First-principles data

AlSiOxNy glass (Al:Si = 60:40, O:N = 83:17) was studied in a learned potential, where its density (d) equals 2.763 g/cc, its total atomic number density equals 82.19 atoms/nm³ and its mean cationic coordination number equals 4.211.